PW6B95-D3(BJ)//ωB97X-D3(BJ) predicts that the reactant complex of the gas-phase reaction HfCpCl3 + SiF(OSiH3)3 → HfCpCl2F + SiCl(OSiH3)3 (singlet; second reactant: a molecular model of a fluoride; surface modeled: silica) (remark: not checked against measurements) has an enthalpy relative to the separated reactants at 298 K of -38.6 kJ/mol.
PBE0-D3(BJ)//ωB97X-D3(BJ) predicts that gaseous PhNO2 (name: nitrobenzene) (remark: this method's mean absolute error is over its lab check's limit) has an EA_adiab of 1.15 eV.
HSE06-D3//r²SCAN+rVV10 gives CNMe adsorbed on hydroxylated α-Al2O3(0001), with 15.3 bridging OH per nm² (molecularly adsorbed at 0.73 per nm²) (remark: not checked against measurements) an electronic adsorption energy ΔE_ads, exothermic negative of -0.45 eV.
r²SCAN ΔSCF on r²SCAN+rVV10 geometries predicts that a C atom (in C4H4S; bonded to H, C and S, and to Ru of the surface) of reacted thiophene (rearranged) on pristine Ru(0001) (areal coverage of 0.99 per square nanometer) (remark: its lab check passed, but had no case like this; other products may be lower) has an EB(C 1s) (EF = 0, calibrated to one experimental line) of 284.19 eV.
harmonic transition-state theory on optB88-vdW//rev-vdW-DF2 gives the bond-breaking step that turns adsorbed CHCCHCCH into adsorbed CHCCHCC plus hydrogen adatom on Al/Ir-terminated IrAl(110) (remark: the same calculation in rev-vdW-DF2 missed its lab check on barriers; a much lower path may exist) a log10(kf/s⁻¹) at 200 °C of 1.8, a log10(kf/s⁻¹) at 300 °C of 3.9, a log10(kf/s⁻¹) at 400 °C of 5.3 and a log10 of the site-normalized backward rate constant in s⁻¹ at unit coverages, 300 °C of 3.5.
r²SCAN+rVV10 predicts that Si2Cl6 adsorbed on α-cristobalite SiO2(101) with 2.4 OSiMe3 and 2.4 OH per nm² (coverage 0.61 per nm², intact) (remark: distant slab atoms move, so it may depend on the cell's size; one of several forms of this termination) has a Bader charge on the adsorbate (net, positive for electron loss) of 0.01 e and a change in vacuum level on adsorption of 0.08 eV.
r²SCAN+rVV10 gives isolated Li atom on defective free-standing ML 1H-WS2 (one V_S, upper S sublayer) (remark: this method missed its lab check) a binding energy at the most stable site, relative to the free atom (positive = bound) of 2.44 eV, a most favorable site energy measured from bulk lithium of -0.82 eV and an energy at the global minimum site vs. adatom on the pristine sheet of -0.99 eV.
r²SCAN+rVV10 on rescaled rev-vdW-DF2 geometries gives outward diffusion of N at the Al/Sc-terminated Al3Sc(111) surface (the most weakly bound atom of an adsorbed layer of 4.6 N atoms/nm² (4 per cell), with the others left on the surface, from its most stable site up to 2.15 Å deep to that on the surface) (remark: not checked against measurements) an overall electronic energy barrier (w/o ZPVE) of 0.86 eV.
HSE06 (partly with r²SCAN force constants) + T-matrix and Boltzmann transport gives Se on C's site in 4H-SiC (space group P63mc) (4H polytype, hexagonal (h) C site, neutral, 1e20 defects/cm³, averaged over directions) (remark: the same calculation in r2SCAN missed its lab check; from a small supercell, whose images affect the defect strongly) a phonon thermal conductivity at 300 K with the defect's mass mismatch but unchanged force constants of 202 W/(m K) and a lattice thermal conductivity κL at 300 K including only the force-constant perturbation of the defect of 288 W/(m K).
PBEsol on r²SCAN geometries gives Cu on Pd's site in amorphous Pd80Si20 (mean over sites) (remark: not checked against measurements; a learned potential made the glass) a substitutional energy with respect to bulk copper and bulk palladium of 0.37 eV.
HSE06 on r²SCAN geometries predicts that an O atom (bonded to 2 In and 1 Ga; 3.60 Å from the defect) at an O vacancy holding one H (charge -1; as H on metal; the missing O was bonded to 3 In; nearest metals In at 2.0 Å, In at 2.6 Å, In at 2.9 Å, Zn at 3.1 Å and In at 3.6 Å) in InGaZnO4 in a low-density amorphous state at 4.75 g/cm³ (remark: such values missed their lab check; a learned potential made the glass; metals trap two of the electrons, and in HSE06 such forms are almost never as stable as charge +1) has a nuclear quadrupole coupling constant C_Q of ¹⁷O of 4.68 MHz.
r²SCAN+rVV10 predicts that HfO2 in the polar orthorhombic Pca2_1 structure with La replacing 6.25% and Si replacing 3.12% of the cations, charge-balanced by vacancies on 1.56% of the O sites (0 GPa, Hf29La2SiO63 quasirandom supercell, single configuration, single domain, 1-axis on the long axis, 3-axis on the polarization vector as defined from cubic fluorite) (remark: not checked against measurements; a more distorted form of the stress-free polar phase is lower) has a stiffness matrix element C44 of 85 GPa, a stiffness matrix element C55 of 76 GPa and a stiffness matrix element C66 of 111 GPa.
ωB97M-V/C-PCM//B3LYP-D4 predicts that the conversion of CH3C(O)OOH and GeHF(SiH3)2 to CH3COOH and GeF(OH)(SiH3)2 in an aqueous medium (1 mol dm⁻³ in pure water, undissociated forms, no explicit solvent) (remark: checked against only a few measurements) has a ΔG of reaction (25 °C) of -369.2 kJ/mol.
HSE06 on r²SCAN geometries predicts that an O atom (bonded to 2 In, 1 Ga and 1 Zn at 2.02 to 2.12 Å) in amorphous indium gallium zinc oxide with an atomic ratio of In:Ga:Zn = 2:1:2 (defect-free quenched configuration #2) (remark: such values missed their lab check; a learned potential made the glass) has a nuclear quadrupole coupling constant C_Q of ¹⁷O of -1.28 MHz.
LAK on r²SCAN geometries predicts that Si3Ge:Al (P-4m2, [Al] = 7.5×10²⁰ cm⁻³, 6.25% of Ge sites) (ordered alloy phase, periodic dopants in the neutral charge state, undoped r2SCAN lattice vectors, spin-orbit effects omitted) (remark: not checked against measurements) has a rigid-band EV − EF of the undoped host at the same hole density of 0.279 eV and a Fermi-level density of states N(EF) for the same number of holes in rigid host bands of 4.5e+21 per eV per cm³.
r2SCAN meta-GGA predicts that ScNiP (space group Pnma) (after r2SCAN structural relaxation, unit cell with b < a < c) (remark: its Fermi surface is small, so slight doping could change this greatly) has a ⟨vF⟩ of 3.10 ×10⁵ m/s.
ωB97M-V//ωB97X-D3(BJ) predicts that the gas-phase dissociative ionization e⁻ + IrCp(CO)(NH3) → IrCp(NH3) + CO⁺ + 2 e⁻ (remark: not checked against measurements) has a 0 K thermochemical threshold energy of 16.91 eV.
unimolecular rate theory on PBE0-D3(BJ) gives gaseous Ru(CH2CHCHCH2)(CO)3 (p = 10 Pa, p(N2) = 100 Pa) (remark: the same calculation in ωB97M-V missed its lab check on main-group rates) a common logarithm of the upper bound to the total one-step unimolecular thermal decomposition rate in s⁻¹ at 100 °C of -6.5, a common logarithm of the upper bound to the total one-step unimolecular thermal decomposition rate in s⁻¹ at 200 °C of -1.2, a common logarithm of the upper bound to the total one-step unimolecular thermal decomposition rate in s⁻¹ at 300 °C of 2.2, a common logarithm of the upper bound to the total one-step unimolecular thermal decomposition rate in s⁻¹ at 400 °C of 4.4 and a minimum possible temperature for the overall single-step unimolecular decomposition rate to reach 0.01 s⁻¹ of 180 °C.
ωB97M-V/C-PCM//B3LYP-D4 with no outer waters and a literature proton hydration energy predicts that the dissociation of aqueous [Fe(C6H5N3)(H2O)5]²⁺ into [Fe(C6H4N3)(H2O)5]⁺ and H⁺ (ligand, in any protonation state: benzotriazole) (remark: the same calculation in ωB97M-V/SMD missed its lab check) has a pKa (25 °C) of 2.5.
RPBE//rev-vdW-DF2 predicts that SiClCH3 on the (111) surface of iridium (remark: the same calculation in rev-vdW-DF2 missed its lab check) has a reaction energy of formation from gaseous CH4, SiH4, HCl and H2 of -1.77 eV.
r²SCAN ΔSCF on r²SCAN+rVV10 geometries predicts that a surface Ge atom (bonded to O and 3 Ge; 1.7 Å below the surface's top heavy atom; one of 4 alike) of OH/H-terminated Ge(100)-(2×1) (one of each per dimer, all OH on the same side of the dimer row) (remark: a 3p hole stands in for the 3d one) has a Ge 3d5/2 ionization potential (IP, relative to vacuum, aligned to one experimental line) of 34.35 eV, a Ge 3d5/2 CLS relative to the substrate component of 0.51 eV, a Ge 3d5/2 XPS shift due to initial-state effects, measured from the substrate's own peak of 0.25 eV and a final-state component of the Ge 3d5/2 CLS (referenced to the substrate line) of 0.26 eV.
harmonic transition-state theory on RPBE//rev-vdW-DF2 predicts that the reaction Ni(CH3NC(CH3)NCH2)(Me-amd)* → Ni(Me-amd)* + CH3NC(CH3)NCH2* on Ni-terminated δ-Ni2Si(100) (axes b < a < c) (Me-amd: N,N'-dimethylacetamidinate) has a log10(kf/s⁻¹) at 200 °C of 13.0, a log10(kf/s⁻¹) at 300 °C of 13.1, a log10(kf/s⁻¹) at 400 °C of 13.1 and a log10 of the site-normalized backward rate constant in s⁻¹ at unit coverages, 300 °C of 8.6.
HSE06-D3(BJ) on r²SCAN+rVV10 geometries gives a bilayer of PtSSe (S-Pt-Se from the bottom) on H-MoTe2 in AbA CbA stacking (sites labeled bottom to top, uppercase for anions and lowercase for cations, strained to the same lattice parameter) (remark: not checked against measurements) a potential step ΔV (upper minus lower vacuum) of 472.3 mV.
ωB97M-V//ωB97X-D3(BJ) gives electron-impact ion-pair formation from gas-phase GeH3F giving GeH2F⁺ and H⁻ (remark: not checked against measurements) a 0 K thermochemical threshold energy of 10.98 eV.
rev-vdW-DF2 predicts that the reaction Ni(CH2CHCH2)(Cp)* → Ni(cyclo[CCHCHCHCH])(CH2CHCH2)* + H* on Al/Ni-terminated NiAl(110) precovered with 0.6 Ni(Cp) per nm² (lateral cell area: 1.64 nm²) (remark: DFT didn't follow the whole path) has a length of the breaking C-H bond in the transition state of 1.10 Å, an imaginary frequency of the transition state (magnitude, rigid slab) of 88 cm⁻¹, a net QTAIM charge on the adsorbate in the transition state of -0.13 e and a zero-point vibrational energy correction to the forward reaction barrier of -0.05 eV.
RPBE//rev-vdW-DF2 predicts that the bond-breaking step that turns adsorbed AlClF2 into adsorbed AlF2 plus chlorine adatom on Al/Rh-terminated RhAl(110) (remark: this method puts whole depositions too far uphill) has a reaction energy E_rxn, non-interacting separate adsorbates of -0.04 eV.
harmonic transition-state theory on r²SCAN+rVV10//rev-vdW-DF2 predicts that the decomposition of surface-bound Ta(CH3)Cl4 to surface-bound TaCl4 and CH3 on aluminum-terminated Al3Ta(110) (remark: the same calculation in rev-vdW-DF2 missed its lab check on barriers; the program warned about an electronic state) has a log10 of the site-normalized backward rate constant in s⁻¹ at unit coverages, 300 °C of -1.0.
HSE06 ΔSCF predicts that an O atom (bonded to 3 Al at 1.78 to 1.91 Å; 5.5 Å into the amorphous Al2O3 from the interface) in a stack of amorphous HfO2 on amorphous Al2O3 (remark: atoms' shifts narrowly missed their lab check; one small model of the interface; the band offset between the layers probably has the wrong sign) has an O 1s CLS vs. mean BE inside a-HfO2 of 0.87 eV.
B2GP-PLYP-D3(BJ)//ωB97X-D3(BJ) predicts that the fragmentation of an isolated TaF2(OH) molecule into TaF2⁻ and OH upon electron attachment (remark: not checked against measurements; a ground state's spin is unsure) has a 0 K thermochemical threshold energy of 4.25 eV.
HSE06 + Boltzmann transport with a constant mean free path gives LuRhGe (space group Pnma) (after r2SCAN structural relaxation, unit cell with b < a < c) (remark: the same calculation in r2SCAN missed its lab check) an ordinary Hall effect (OHE) coefficient in a weak a-axis magnetic field at 295 K (negative for electrons) of 3.85 ×10⁻¹⁰ m³/C, an ordinary RH at 295 K (H ∥ b, low-field limit, negative if electron-like) of 2.08 ×10⁻¹⁰ m³/C, an ordinary Hall resistivity per unit field ρH/B at 295 K for weak B along c (negative for electron-like conduction) of -6.24 ×10⁻¹⁰ m³/C and a directionally averaged low-field Hall coefficient R0 at T = 295 K of -0.104 ×10⁻¹⁰ m³/C.
HSE06 on r²SCAN+rVV10 geometries predicts that layered hexagonal (held flat) ZnO with Cd on 16.7% of the cation sites (stress-free, one quasi-random Zn40Cd8O48 cell) (remark: not checked against measurements) has a ΔE relative to wurtzite of 127.4 meV per formula unit.
HSE06 on r²SCAN+rVV10 geometries gives layered hexagonal (held flat) Al0.67Sc0.33N with Mg on 8.33% of the cation sites and Ti on 8.33% of the cation sites (stress-free, one quasi-random Al24Sc16Ti4Mg4N48 cell) (remark: not checked against measurements) a VBO vs. wurtzite phase, anion-site alignment of 0.83 eV and a CBM offset from the wurtzite phase with alignment at the anions of -0.39 eV.